DFT results

At the LDA level, a (105) slab of Sn2SbAs3 (space group Immm, orthorhombic) shows a surface energy of 0.5 J/m2. At the Boltzmann equation in r2SCAN+U level, KHf2V3O12 (space group R-3c, rhombohedral) (temperature: 300) shows a mean width of the phonons, as a share of their frequency, in r2SCAN+U at 300 K of 11.1 %. According to r2SCAN, for the best-conducting or the mean polarisation, Ca2LaIr (space group Pnma, orthorhombic) (remark: above a zero of ε1 at 0.15 eV that is too damped to count) has an energy of the lowest plasmon for the best-conducting or the mean polarisation of 11.32 eV. According to derived from AMSET without the carriers' screening of phonons (r2SCAN's bands fitted to HSE06's, with spin-orbit coupling), and from the phonons' Boltzmann equation (r2SCAN+rVV10), Ba4Bi2Te (space group I-42d) (temperature: 300) has a peak figure of merit with electrons at 600 K for the lattice scaled from 300 K of 0.35. According to r²SCAN, a (100) slab of Tc2GaAlSi2 (space group C2, monoclinic) has a work function of 4.6 eV. At the Meep, on r2SCAN level, Pm3Zn2 (space group P4/mmm) shows a wire-grid extinction ratio at 248 nm of 18.1 dB and a wire-grid transmittance at 248 nm of 44 %. At the r²SCAN level, HgZnGa4O8 (space group F-43m, cubic) shows a net moment of 0.0 μB/atom. According to r2SCAN-L, RuBe4Al (space group F-43m, cubic) has a volume of 9 Å³/atom.